MgP4 in P21/c / diffusion Monte Carlo on cohesion (with LDA's fixed nodes) / cohesive energy by diffusion Monte Carlo: 3.39 eV per atom